{"compound": "Ir(Me-amd)(CO)2 adsorbed on Ir(111) precovered with 1.9 Me-amd per nm²", "system": "1.61 nm² cell, Me-amd: N,N'-dimethylacetamidinate", "method": "RPBE//rev-vdW-DF2", "remark": "the same calculation in rev-vdW-DF2 missed its lab check on clean surfaces", "binding energy to the surface (negative if bound) [eV]": 0.36, "adsorption energy relative to that on the clean surface (positive = destabilized) [eV]": 1.82}
{"compound": "SiH2I2 adsorbed on Co/Si-terminated CoSi(100) precovered with 3.4 CO per nm²", "system": "1.17 nm² cell", "method": "optB88-vdW//rev-vdW-DF2", "remark": "the same calculation in rev-vdW-DF2 missed its lab check on clean surfaces; an adsorbed state may be short-lived", "binding energy to the surface (negative if bound) [eV]": -2.34}
{"compound": "CoCp2 adsorbed on AlN(0001), with NH2 on three in four of the top Al atoms and NH3 on the rest", "system": "coverage 1.00 × 10¹⁴ cm⁻², molecular state", "method": "r2SCAN+rVV10", "remark": "not checked against measurements; the slab has an unscreened polarization field", "ΔE_ads (negative means binding) [eV]": -0.51}
{"compound": "H₂O on CH₂CHCH₂-precovered Ru(0001) (2.9 CH₂CHCH₂/nm²)", "system": "surface cell area 1.02 nm²", "method": "r2SCAN+rVV10//rev-vdW-DF2", "remark": "the same calculation in rev-vdW-DF2 missed its lab check on clean surfaces", "binding energy to the surface (negative if bound) [eV]": -0.57}
{"compound": "MoF₅ on the (110) surface of molybdenum precovered with 14.3 zinc atoms per nm²", "system": "surface cell area 1.12 nm²", "method": "optB88-vdW//rev-vdW-DF2", "remark": "the same calculation in rev-vdW-DF2 missed its lab check on clean surfaces", "binding energy to the surface (negative if bound) [eV]": -1.41}
{"compound": "SiH3N(CH3)2 adsorbed on Si-terminated PtSi(011) (axes b < a < c) precovered with 3.8 PF3 per nm²", "system": "surface cell area 1.58 nm²", "method": "optB88-vdW//rev-vdW-DF2", "remark": "the same calculation in rev-vdW-DF2 missed its lab check on clean surfaces; the layer rearranges into a lower form than its reference", "binding energy to the surface (negative if bound) [eV]": -1.49, "adsorption energy relative to that on the clean surface (positive = destabilized) [eV]": -0.06}
{"compound": "CH₃CHNCH₃ adsorbed on Al/Cu-terminated η2-CuAl(001) (axes b < c < a)", "method": "r2SCAN+rVV10//rev-vdW-DF2", "remark": "the same calculation in rev-vdW-DF2 missed its lab check", "binding energy to the surface (negative if bound) [eV]": -1.80, "energy of formation from CH₄(g), NH₃(g) and H₂(g) [eV]": 2.11}
{"compound": "CH₃ adsorbed on the I-precovered Si-terminated C54-TiSi₂(111) surface (5.9 I/nm²)", "system": "surface cell area 1.36 nm²", "method": "RPBE//rev-vdW-DF2", "remark": "the same calculation in rev-vdW-DF2 missed its lab check on clean surfaces; the layer has a lower arrangement that the search missed", "binding energy to the surface (negative if bound) [eV]": -1.36, "adsorption energy relative to that on the clean surface (positive = destabilized) [eV]": 0.36}